Simulation summary

formula; symmetry; method; result
trigonal Li2Ca3Al; P-3m1, trigonal; DFT (r2SCAN); density of states at the Fermi level 0.60 per eV per atom
trigonal LaAl3Br12; P3121, trigonal; r2SCAN+rVV10; "⟨q_Bader⟩(La) 2.02 e; ⟨q_Bader⟩(Al) 2.36 e; ⟨q_Bader⟩(Br) -0.76 e"
tetragonal LaPdAgAl2; P4/nmm, tetragonal; DFT (r2SCAN); "lanthanum 5d occupation number per atom 2.1; centroid of the occupied La 5d PDOS (E_F = 0) -2.15 eV; lanthanum 4f occupation number per atom 0.1; centroid of the occupied La 4f PDOS (E_F = 0) -1.73 eV; palladium 4d occupation number per atom 9.3; centroid of the occupied Pd 4d PDOS (E_F = 0) -3.55 eV"
orthorhombic Ca3RhPd2; Cmmm, orthorhombic; DFT (r2SCAN); "mean Bader basin volume V_Bader of Ca 13.1 Å^3; mean Bader basin volume V_Bader of Rh 28.6 Å^3; mean Bader basin volume V_Bader of Pd 28.3 Å^3"
monoclinic LaNb(PO4)2(SO4); Cc, monoclinic; DFT (r2SCAN); "elastic constant C11 105 GPa; elastic constant C12 34.0 GPa; elastic constant C13 59.6 GPa; elastic constant C22 90.5 GPa; elastic constant C23 54.7 GPa; elastic constant C33 70.3 GPa"
orthorhombic SbOF3; Imma, orthorhombic; r2SCAN+rVV10; "hole effective mass along the a axis 2.1 m0; hole effective mass along b 3.4 m0; hole effective mass along the c axis 5.2 m0"
tetragonal V4RuRh4; I4/mmm, tetragonal; DFT (r2SCAN); "vanadium 3d occupation number per atom 3.8; centroid of the occupied V 3d PDOS (E_F = 0) -2.13 eV; ruthenium 4d occupation number per atom 7.3; centroid of the occupied Ru 4d PDOS (E_F = 0) -3.09 eV; rhodium 4d occupation number per atom 8.2; centroid of the occupied Rh 4d PDOS (E_F = 0) -3.36 eV"
triclinic C24H22K2O12P4; P-1, triclinic; r2SCAN+rVV10; volume per atom 10.1 Å³ per atom